We ran BEEF-vdW on Cr3S4 (R-3) (remark: doubtful: the average over energy may be far from the value at the Fermi level itself, and can even change the other way) and found that its N(E) within ~0.4 eV of E_F is 0.714 states/eV per atom.
When Mo3Rh4Co (Cmm2) is calculated with r2SCAN, the θ_D^el is 425.6 K.